crystal	symmetry	system	functional	result	measured
Sc2ZnB6	Pmma	spin-orbit: if heavy	phonons alone in r2SCAN, at 300 K	electron-phonon resistivity ρ_e-ph at T = 300 K 13.57 micro-ohm cm; electronic mean free path ℓ at T = 300 K from r²SCAN, with any spin–orbit coupling correction included 13.6 nm	-
ThSi2-type barium digermanide	-	spin-orbit: if heavy	r2SCAN with the coupling to phonons	Sommerfeld constant from r2SCAN with any spin-orbit coupling correction included 5.10 mJ/(mol K²)	-
RuRh3In4	P4/mmm	-	r2SCAN+rVV10	K_0 183 GPa	-
ScIrTe	F-43m	-	HSE06 hybrid DFT	net magnetic moment μ 0.00 μ_B/atom	-
ordered Hg0.5Cd0.5S	I-42d	temperature: 300	r2SCAN+rVV10	κ_L along the highest-κ direction at 300 K (r2SCAN, BTE) 0.72 W/m-K; isotopically pure average lattice thermal conductivity at 300 K (r2SCAN, BTE) 0.66 W/m-K; r2SCAN+rVV10 four-phonon scattering fraction for heat-carrying modes at 300 K 40 %; r2SCAN BTE mean free path Λ_50 at 50% thermal conductivity accumulation at 300 K 5.0 nm; phononic thermal conductivity κ_ph parallel to the crystallographic a axis at 300 K from the BTE at the r2SCAN level 0.63 W/m-K; lattice thermal cond. κ_latt ∥ b (T = 300 K, r2SCAN, Boltzmann eq.) 0.63 W/m-K	-
NaBa2La2AsS4	C2/m	-	r2SCAN meta-GGA	elastic shear modulus 27 GPa; Young modulus 67 GPa	-
Sc3C4	P4/mcc	-	r2SCAN meta-GGA	volumetric mass density 3.63 g/cm³; energy above the lowest-energy combination of other phases 30 meV per atom; atomization energy per atom 6.60 eV/atom; DOS at the Fermi level 0.33 per eV per atom	-
HoCo2NiB2	Cmmm	-	r2SCAN meta-GGA	heat of formation -0.48 eV/atom	-
NiSeS	P3m1	-	r2SCAN+rVV10	net magnetic moment μ 0.00 μ_B/atom	-
AlP	P63mc	temperature: 300	r2SCAN+rVV10	phonon thermal conductivity along the c axis at 300 K from r2SCAN Boltzmann transport calculations 76.20 W/m-K	AlP (cubic, F-43m): thermal conductivity 92 W/(m K)
InWO4	P-3m1	-	TASK	calculated direct–fundamental bandgap difference (TASK) 0.07 eV	-
KZnInSbAs	Pnma	(001) surface	r2SCAN+rVV10	γ_surf 0.53 J m⁻²	-